Calculated properties

* wurtzite-type ZnO with lithium substituted on 25% and boron on 25% of the cation sites, no applied stress, one SQS realization with cell contents Zn$_{24}$Li$_{12}$B$_{12}$O$_{48}$, uniformly poled (one domain): r²SCAN+rVV10 (remark: this method missed its lab check) piezoelectric strain coefficient d$_{33}$ 16.9 pm/V, piezoelectric strain coefficient d$_{31}$ -7.8 pm/V, piezoelectric strain coefficient d$_{15}$ -9.5 pm/V, substrate-clamped piezoelectric response d33,f along c 8.62 pm/V
* polar orthorhombic (Pca21) HfO2 with Pb on 3.12% of the cation sites and compensating vacancies on 1.56% of the O sites, stress-free, one quasi-random Hf31PbO63 cell, single domain, axis 1 the long one and 3 along the polarization as counted from fluorite: HSE (remark: not checked against measurements) piezoelectric strain coefficient d$_{33}$ -1.4 pm/V, piezoelectric strain coefficient d$_{31}$ -4.1 pm/V, piezoelectric strain coefficient d$_{32}$ -2.0 pm/V, piezoelectric strain coefficient d$_{15}$ -3.7 pm/V, piezoelectric strain coefficient d$_{24}$ 5.4 pm/V, substrate-clamped piezoelectric response d33,f along c -3.11 pm/V
* wz-Al$_{0.83}$Sc$_{0.17}$N with a cation-site Gd concentration of 4.17%, no applied stress, one SQS realization with cell contents Al$_{38}$Sc$_{8}$Gd$_{2}$N$_{48}$, uniformly poled (one domain): r²SCAN (remark: the same calculation in r2SCAN+rVV10 missed its lab check) piezoelectric strain coefficient d$_{33}$ 10.2 pm/V, piezoelectric strain coefficient d$_{31}$ -4.0 pm/V, piezoelectric strain coefficient d$_{15}$ -3.1 pm/V, substrate-clamped piezoelectric response d33,f along c 6.63 pm/V
* La-doped polar orthorhombic ZrO$_{2}$ (Pca2₁) with La on 6.25% of cation sites, compensating vacancies on 1.56% of O sites, and the dopants filling adjacent cation planes normal to b in turn, σ = 0, Zr$_{30}$La$_{2}$O$_{63}$ simulation cell, monodomain, direction 1 = longest axis, direction 3 = +P defined from the fluorite structure: GGA-PBEsol (remark: not checked against measurements) piezoelectric strain coefficient d$_{33}$ -3.0 pm/V, piezoelectric strain coefficient d$_{31}$ -3.2 pm/V, piezoelectric strain coefficient d$_{32}$ -2.4 pm/V, piezoelectric strain coefficient d$_{15}$ -5.0 pm/V, piezoelectric strain coefficient d$_{24}$ 9.7 pm/V, substrate-clamped piezoelectric response d33,f along c -4.88 pm/V
* wurtzite ZnO with Sn on 4.17% of the cation sites and compensating vacancies on 4.17% of the cation sites, stress-free, one quasi-random Zn44Sn2O48 cell, single domain: r²SCAN+rVV10 (remark: this method missed its lab check) piezoelectric strain coefficient d$_{33}$ 21.1 pm/V, piezoelectric strain coefficient d$_{31}$ -8.5 pm/V, piezoelectric strain coefficient d$_{15}$ -12.6 pm/V, substrate-clamped piezoelectric response d33,f along c 10.87 pm/V
* Al–Si co-doped polar o-phase Hf$_{0.5}$Zr$_{0.5}$O$_{2}$ (Pca2_1) with Al on 6.25% and Si on 3.12% of cation sites, compensated by vacancies on 1.56% of O sites, zero external stress, one Zr$_{15}$Hf$_{14}$Al$_{2}$SiO$_{63}$ SQS supercell, one domain, index 1 for the long axis and 3 for the polar axis, pointing along P relative to fluorite: HSE (remark: not checked against measurements; the polar phase is strongly distorted; uncertain, as one strain is very soft) piezoelectric strain coefficient d$_{33}$ -2.5 pm/V, piezoelectric strain coefficient d$_{31}$ -6.8 pm/V, piezoelectric strain coefficient d$_{32}$ -1.0 pm/V, piezoelectric strain coefficient d$_{15}$ -17.5 pm/V, piezoelectric strain coefficient d$_{24}$ 8.8 pm/V
* barium-doped ZrO$_{2}$ in the polar Pca2_1 phase, Ba on 6.25% of cation sites with compensating V_O on 3.12% of O sites, zero external stress, one Zr$_{30}$Ba$_{2}$O$_{62}$ SQS supercell, one domain, index 1 for the long axis and 3 for the polar axis, pointing along P relative to fluorite: HSE (remark: not checked against measurements) piezoelectric strain coefficient d$_{33}$ -2.3 pm/V, piezoelectric strain coefficient d$_{31}$ -3.9 pm/V, piezoelectric strain coefficient d$_{32}$ -6.3 pm/V, piezoelectric strain coefficient d$_{15}$ -10.7 pm/V, piezoelectric strain coefficient d$_{24}$ 4.1 pm/V, substrate-clamped piezoelectric response d33,f along c -5.08 pm/V
* wurtzite AlN with B on 8.33% of the cation sites and La on 8.33% of the cation sites, stress-free, one quasi-random Al40B4La4N48 cell, single domain: r²SCAN (remark: the same calculation in r2SCAN+rVV10 missed its lab check) piezoelectric strain coefficient d$_{33}$ 7.3 pm/V, piezoelectric strain coefficient d$_{31}$ -3.1 pm/V, piezoelectric strain coefficient d$_{15}$ -4.5 pm/V, substrate-clamped piezoelectric response d33,f along c 5.11 pm/V
* O-doped wurtzite Al$_{0.75}$Sc$_{0.25}$N with O on 12.5% of anion sites and charge-compensating vacancies on 4.17% of cation sites, no applied stress, one SQS realization with cell contents Al$_{34}$Sc$_{12}$N$_{42}$O$_{6}$, uniformly poled (one domain): r²SCAN (remark: the same calculation in r2SCAN+rVV10 missed its lab check) piezoelectric strain coefficient d$_{33}$ 12.4 pm/V, piezoelectric strain coefficient d$_{31}$ -4.5 pm/V, piezoelectric strain coefficient d$_{15}$ -2.3 pm/V, substrate-clamped piezoelectric response d33,f along c 8.11 pm/V
* wurtzite-type GaN with zinc substituted on 4.17% and tin on 4.17% of the cation sites, no applied stress, one SQS realization with cell contents Ga$_{44}$Zn$_{2}$Sn$_{2}$N$_{48}$, uniformly poled (one domain): r²SCAN (remark: the same calculation in r2SCAN+rVV10 missed its lab check) piezoelectric strain coefficient d$_{33}$ 2.7 pm/V, piezoelectric strain coefficient d$_{31}$ -1.4 pm/V, piezoelectric strain coefficient d$_{15}$ -3.2 pm/V, substrate-clamped piezoelectric response d33,f along c 2.00 pm/V
* Y-doped polar orthorhombic ZrO$_{2}$ (Pca2₁) with Y on 12.5% of cation sites, compensating vacancies on 3.12% of O sites, and the dopants filling adjacent cation planes normal to b in turn, σ = 0, Zr$_{28}$Y$_{4}$O$_{62}$ simulation cell, monodomain, direction 1 = longest axis, direction 3 = +P defined from the fluorite structure: LDA (remark: not checked against measurements; the polar phase is strongly distorted; functionals disagree widely) piezoelectric strain coefficient d$_{33}$ 4.5 pm/V, substrate-clamped piezoelectric response d33,f along c 6.62 pm/V
* wurtzite-type AlN with strontium substituted on 4.17% and hafnium on 4.17% of the cation sites, no applied stress, one SQS realization with cell contents Al$_{44}$Sr$_{2}$Hf$_{2}$N$_{48}$, uniformly poled (one domain): HSE (remark: the same calculation in r2SCAN+rVV10 missed its lab check) piezoelectric strain coefficient d$_{33}$ 7.3 pm/V, piezoelectric strain coefficient d$_{31}$ -2.9 pm/V, piezoelectric strain coefficient d$_{15}$ -3.3 pm/V, substrate-clamped piezoelectric response d33,f along c 5.27 pm/V